Simulation summary

Compound & Space group & Functional & μ$_{p}$ at 900 K from AMSET [cm²/Vs] & p-type PF_max (AMSET, 900 K) [μW/(cm K²)] & p-type Seebeck coefficient S (10¹⁹ cm⁻³, 900 K, AMSET) [μV/K] & Dimensionless figure of merit at 900 K, optimized over hole concentration, for an assumed phonon thermal conductivity & μ$_{h}$ (AMSET, 900 K, second-best axis) [cm²/Vs] & 1/τ$_{POP}$ (holes, pure crystal, 900 K) [per ps] \\
\hline
CaCd$_{2}$O$_{3}$ & Cmcm, no. 63 & AMSET without the carriers' screening of phonons (r2SCAN's bands fitted to HSE06's, with spin-orbit coupling) & 2 & 8.9 & 573 & 0.59 & 0.0 & 707.9 \\
spinel AgIn$_{5}$S$_{8}$ & - & AMSET without the carriers' screening of phonons (r2SCAN's bands fitted to HSE06's, with spin-orbit coupling) & 1 & 9.7 & 577 & 0.73 & 1 & 535.0 \\
Mg2AsN3 & Cmc21 & AMSET without the carriers' screening of phonons (r2SCAN's bands fitted to HSE06's, with spin-orbit coupling) & 2 & 7.5 & 566 & 0.55 & 1 & 381.9 \\
potassium tungstate & C2/m, no. 12 & AMSET without the carriers' screening of phonons (r2SCAN's bands fitted to HSE06's, with spin-orbit coupling) & 0.0 & 0.2 & 587 & 0.02 & 0.0 & 3644.3 \\